## SrCu4P2 in R-3m
r2SCAN results
zz component of the Sr electric-field-gradient tensor in its principal axis system: -3.04 ×10²¹ V/m²
asymmetry parameter η of the Sr EFG tensor: 0.00
magnitude of the Sr quadrupole coupling constant: 22.4 MHz
Sr NQR frequency ν_NQR (highest line): 3.73 MHz
zz component of the P electric-field-gradient tensor in its principal axis system: -0.48 ×10²¹ V/m²
asymmetry parameter η of the P EFG tensor: 0.00

## scandium orthovanadate in C2/m
r2SCAN results
zz component of the Sc electric-field-gradient tensor in its principal axis system: -2.27 ×10²¹ V/m²
asymmetry parameter η of the Sc EFG tensor: 0.84
magnitude of the Sc quadrupole coupling constant: 12.1 MHz
Sc NQR frequency ν_NQR (highest line): 2.40 MHz
zz component of the V electric-field-gradient tensor in its principal axis system: -4.08 ×10²¹ V/m²
asymmetry parameter η of the V EFG tensor: 0.66

## La2Au4ZnSi3 in P-4m2
r2SCAN results
remark: metallic, and in good metals electrons carry most of the heat
Pugh ratio (K/G): 2.41
longitudinal sound velocity: 4.17 km/s
S-wave velocity VS: 2.16 km/s
average speed of sound: 2.41 km/s
Debye temperature: 266 K
theoretical minimum κL: 0.64 W/mK

## Ra2UTiO6 in I4/mmm
r2SCAN+U results
ΔHf: -3.35 eV/atom

## MgAg2Zn in Fm-3m
r2SCAN results
Drude plasma energy ħΩ_p: 8.92 eV
rms Fermi velocity ⟨v_F²⟩^(1/2): 14.1 ×10⁵ m/s
ρλ: 8.82 ×10⁻¹⁶ Ω m²

## Sm3NiGaS7 in P63
r2SCAN results
mean local plus induced spin moment per Ni atom: 1.92 μ_B

## MgRh4CuGa2 in P4/mmm
r2SCAN results
minimum rhodium–copper bond distance d_min: 2.57 angstrom
minimum rhodium–gallium bond distance d_min: 2.57 angstrom
minimum magnesium–rhodium bond distance d_min: 2.62 angstrom

## Zr3PdPt2In3 in P-62m
r2SCAN results
ε2 at 0.5 eV excluding the intraband (Drude) term: 10
ε2 at 0.75 eV excluding the intraband (Drude) term: 23
ε2 at 1 eV excluding the intraband (Drude) term: 34
ε2 at 1.25 eV excluding the intraband (Drude) term: 22
ε2 at 1.5 eV excluding the intraband (Drude) term: 23
ε2 at 2 eV excluding the intraband (Drude) term: 32

## HfTa2Mo in Immm
r2SCAN results
zz component of the Hf electric-field-gradient tensor in its principal axis system: 10.8 ×10²¹ V/m²
asymmetry parameter η of the Hf EFG tensor: 0.82
magnitude of the Hf quadrupole coupling constant: 883 MHz
Hf NQR frequency ν_NQR (highest line): 176 MHz
zz component of the Ta electric-field-gradient tensor in its principal axis system: 4.12 ×10²¹ V/m²
asymmetry parameter η of the Ta EFG tensor: 0.77

## beta-calcium orthosilicate in P21/c
r2SCAN results
electron DOS effective mass: 0.52 m₀
effective DOS Nc (T = 300 K): 9.5e+18 cm^-3
energy offset of the second conduction band from the first: 0.60 eV
effective mass (holes): 11 m₀
DOS effective mass m*_DOS (holes): 11 m₀
effective density of states at the valence band edge at 300 K: 9.2e+20 cm^-3

## RbNaTcCl6 in P-31c
HSE06 results
calculated smallest direct gap: 3.40 eV

## PdSn4 in Ccce
r2SCAN results
zz component of the Sn electric-field-gradient tensor in its principal axis system: -4.09 ×10²¹ V/m²
asymmetry parameter η of the Sn EFG tensor: 0.39

## Rh2AuZn9 in P4/mmm
r2SCAN results
Rh 4d partial density of states at the Fermi level per eV per Rh atom: 0.46
Au 5d partial density of states at the Fermi level per eV per Au atom: 0.044
Zn 3d partial density of states at the Fermi level per eV per Zn atom: 0.007

## BaLuCuSe2S in Cmcm
r2SCAN results
ΔHf: -1.86 eV/atom

## AgNi(SO4)2 in P-1
r2SCAN+U results
electron band mass: 12.00 m₀

## Mg4IrPt3 in P4/mmm
r2SCAN results
ΔHf: -0.76 eV/atom